Calculated properties

When a (0 1 0)-oriented surface of Cs₂AuCdO (P2₁/m, #11) (4.9 Å thick layer) is calculated with r2SCAN+D3(BJ), the conduction band minimum below the vacuum level is 1.5 eV.
We ran PBEsol on Ti₂Co₃NiAl₁₀ (Amm2, #38) and found that its formation energy from the elements is -0.5 eV per atom.
When a (11-20)-oriented surface of CoCu₃Al₆ (P3m1, #156) (6.1 Å thick layer) is calculated with HISS (remark: doubtful: it includes the strain energy of another functional's geometry), the E_surf is 1.5 J m-2.
When a (11-20)-oriented surface of Ba₄N₂HBr (R-3m, #166) (10.0 Å thick layer) is calculated with r2SCAN+D3(BJ)-ATM, the conduction band minimum below the vacuum level is 1.1 eV.